Computed values

We ran DFT-r2SCAN on MnCa4O5 (space group I4/m) and found that its density ρ is 3.73 g/cc, its E_compound − E_competing phases is 27 meV per atom and its atomization energy per atom is 5.51 eV/atom.
We ran DFT-r2SCAN on In2Ba4Te2Se5 (space group Imm2) and found that its density ρ is 4.35 g/cc, its E_compound − E_competing phases is 73 meV per atom and its atomization energy per atom is 3.96 eV/atom.
We ran r²SCAN+rVV10 on CdAg2SiTe4 (space group I-4) and found that its density ρ is 5.80 g/cc, its E_compound − E_competing phases is 6 meV per atom and its atomization energy per atom is 3.00 eV/atom.
When ZrNa2Se3 (space group C2/m) is calculated with DFT-r2SCAN, the density ρ is 4.32 g/cc, the E_compound − E_competing phases is -84 meV per atom and the atomization energy per atom is 4.12 eV/atom.
When AgZr2 (space group I4/mmm) is calculated with DFT-r2SCAN, the density ρ is 7.54 g/cc, the E_compound − E_competing phases is -16 meV per atom, the atomization energy per atom is 4.85 eV/atom and the D(E_F) is 0.53 per eV per atom.
When SbTeO3Cl (space group Pnma) is calculated with r²SCAN+rVV10, the density ρ is 5.08 g/cc, the E_compound − E_competing phases is -15 meV per atom and the atomization energy per atom is 3.79 eV/atom.
We ran DFT-r2SCAN on CuCoBr4 (space group I-4) and found that its density ρ is 4.09 g/cc, its E_compound − E_competing phases is 36 meV per atom and its atomization energy per atom is 2.83 eV/atom.
When NiSrO3 (space group P6_3mc) is calculated with DFT-r2SCAN, the density ρ is 5.39 g/cc, the E_compound − E_competing phases is 16 meV per atom and the atomization energy per atom is 4.93 eV/atom.
We ran DFT-r2SCAN on ZnCdSeS (space group R3m) and found that its density ρ is 5.00 g/cc, its E_compound − E_competing phases is 86 meV per atom and its atomization energy per atom is 2.79 eV/atom.
We ran DFT-r2SCAN on TaRb2F7 (space group Pmmn) and found that its density ρ is 4.42 g/cc, its E_compound − E_competing phases is -25 meV per atom and its atomization energy per atom is 5.02 eV/atom.
We ran r²SCAN+rVV10 on MoSn2O5 (space group P2_1/c) and found that its density ρ is 5.25 g/cc, its E_compound − E_competing phases is 120 meV per atom and its atomization energy per atom is 5.18 eV/atom.
When MnCuCl3 (space group C2/m) is calculated with r²SCAN+U+rVV10, the density ρ is 3.58 g/cc and the E_compound − E_competing phases is 16 meV per atom.